At the r2SCAN level, intergranular self-diffusion of ruthenium along the (112̄3)[11̄00] symmetrical tilt boundary in its hcp phase (remark: this method missed its lab check) shows a Ru vacancy migration energy along [11̄00] of 0.99 eV, a Ru vacancy migration energy along [112̄2̄] of 1.12 eV, a Ru self-interstitial migration energy along [11̄00] of 0.72 eV and a Ru self-interstitial migration energy along [112̄2̄] of 0.72 eV.